Calculated properties

U4ReOsAl6 [P-3m1] by mBEEF (remark: doubtful: the cell and its end members may not have kept one structure) => mixing enthalpy with respect to P63/mmc U$_2$OsAl$_3$ and P63/mmc U$_2$ReAl$_3$ 0.793 meV/atom